Computed values

Formula, Symmetry, System, Method, Remark, Calculated Eg [eV], measured
Te3As4, R-3m, +3% uniaxial strain along [0001], r2SCAN+D3(BJ), -, 0.0, -
CsK2Cu3C6, C2/m, -, GW (G₀W₀@r2SCAN), -, 3.3, -
trigonal intermetallic Co3Ni2Cu, "P3m1, #156", -, BLYP, -, 0.0, -
rhombohedral Co2BO3F, "R-3c, #167", -, HSE06 hybrid DFT, not the ground state, 4.2, -
triclinic C20H16Br4InS8Se8, "P-1, #2", -, HSE06+D3(BJ), -, 0.0, -
Hf2V7C6, P1, -, HSE06 hybrid DFT, -, 0.0, -
tetragonal intermetallic Zr4Hf5Ti3V4, "I4mm, #107", -, GGA-PBEsol, -, 0.0, -
cubic In2Ge2O7, "Fd-3m, #227", "under biaxial strain of +1.5% in the (111) plane, other dimensions fixed", SCAN+rVV10, -, 1.7, unstrained In2Ge2O7 (C2/m): band gap 4.43 eV
C6H4BCl3N2Se, C2/m, at 1.5 GPa, HISS, -, 2.3, -
hanawaltite (Hg7O3Cl2), -, (001) in-plane biaxial strain of +2%, AM05, -, 1.1, -
Hf3V4N7, C2/m, on the lattice of Hf3Nb4N7, GGA-PBEsol, -, 0.0, -
trigonal Hf2SnS5Se, "P3m1, #156", (0001) in-plane biaxial strain of -3%, HSE06+D3, -, 0.8, -
tetragonal niobium silicide Nb2Si, "I4/mcm, #140", -, vdW-DF-cx, -, 0.0, -
tetragonal intermetallic SrAu2In2, "P4/nmm, #129", -, r2SCAN+SOC, -, 0.0, -
monoclinic LiCd2GaSe3S, "Cc, #9", -, HSE06 hybrid DFT, -, 1.5, -
MgMnCl4, P2/m, -, r2SCAN+rVV10, -, 3.0, -